OH-terminated amorphous Al2O3 (7.2 OH nm⁻²), C atom (in a molecule with no bond to the surface; bonded to 3 F and C) of intact adsorbed CF3COOH, θ = 0.90 nm⁻²
functional: r²SCAN+rVV10
remark: one small patch, and a learned potential made the glass; the surface is metastable, as it has a lower form; at best metastable, as a reacted form is lower
shortest C–F bond: 1.33 Å
length of the longest carbon–fluorine bond: 1.35 Å
r(C-C): 1.55 Å
height above the topmost non-hydrogen atom of the adsorbate-free surface: 0.6 Å

bare (-111) surface of monoclinic HfO2, C atom (bonded to 4 F) of intact adsorbed CF4, θ = 0.76 nm⁻²
functional: r²SCAN+rVV10
shortest C–F bond: 1.31 Å
length of the longest carbon–fluorine bond: 1.35 Å
height above the topmost non-hydrogen atom of the adsorbate-free surface: 2.1 Å